r²SCAN+rVV10 run on Ba3TiS5 in I4/mcm, (101) surface, top layer half a plane of S, then Ba finished: height of occupied surface states above the valence-band maximum (VBM) = 0.40 eV, half the trace of the surface stress tensor (tensile positive) = 0.4 N/m
r2SCAN meta-GGA run on CaYCuSe2S in Cmcm, (011) surface, top layer Cu, then Se finished: height of occupied surface states above the valence-band maximum (VBM) = 0.59 eV, half the trace of the surface stress tensor (tensile positive) = 1.0 N/m
r2SCAN meta-GGA run on Ag5VS4F2 in Amm2, (010) surface, ending in Ag2F over S finished: height of occupied surface states above the valence-band maximum (VBM) = 0.20 eV, half the trace of the surface stress tensor (tensile positive) = -0.7 N/m
r2SCAN meta-GGA run on ordered Ga0.5Al0.5N in Pmc21, (010) surface, top layer GaN, then AlN finished: height of occupied surface states above the valence-band maximum (VBM) = 0.24 eV, lowest empty surface level below the bottom of the conduction band = 0.52 eV, half the trace of the surface stress tensor (tensile positive) = -1.6 N/m
r²SCAN+U run on BaCrF5 in P212121, (110) surface, ending in half a plane of F over half a plane of F and F finished: height of occupied surface states above the valence-band maximum (VBM) = 0.72 eV, lowest empty surface level below the bottom of the conduction band = 1.20 eV, half the trace of the surface stress tensor (tensile positive) = 0.6 N/m
r2SCAN meta-GGA run on Ag2PdF4 in I4/mmm, (301) surface, top layer AgF2, then Pd finished: height of occupied surface states above the valence-band maximum (VBM) = 0.42 eV, half the trace of the surface stress tensor (tensile positive) = 0.2 N/m
r2SCAN meta-GGA run on Sr3MoN4 in C2/c, (110) surface, top layer half a plane of N, then N finished: height of occupied surface states above the valence-band maximum (VBM) = 0.61 eV, half the trace of the surface stress tensor (tensile positive) = 0.4 N/m
r2SCAN meta-GGA run on Ag2Cr2GeS6 in C2/m, (010) surface, top layer half a plane of GeS2, then AgCr finished: height of occupied surface states above the valence-band maximum (VBM) = 0.33 eV, lowest empty surface level below the bottom of the conduction band = 0.18 eV, half the trace of the surface stress tensor (tensile positive) = 0.2 N/m
r2SCAN meta-GGA run on K3LiP2O7 in C2221, (010) surface, top layer Li, then half a plane of K and 2 O finished: height of occupied surface states above the valence-band maximum (VBM) = 0.31 eV, half the trace of the surface stress tensor (tensile positive) = 0.1 N/m
r2SCAN meta-GGA run on La4Cu3MoO12 in P21/m, (001) surface, ending in O over La2MoO5 finished: height of occupied surface states above the valence-band maximum (VBM) = 0.55 eV, half the trace of the surface stress tensor (tensile positive) = 0.4 N/m
r²SCAN+rVV10 run on Bi5Ga3Cl12 in R-3c, (10-14) surface, top layer Cl, then Ga, Cl, Cl, BiCl, Cl, Cl and Bi finished: height of occupied surface states above the valence-band maximum (VBM) = 0.11 eV, half the trace of the surface stress tensor (tensile positive) = 0.1 N/m
r2SCAN meta-GGA run on CaScS2F in P4/nmm, (100) surface, top layer CaScS2F, then CaScS2F finished: height of occupied surface states above the valence-band maximum (VBM) = 0.11 eV, half the trace of the surface stress tensor (tensile positive) = 1.0 N/m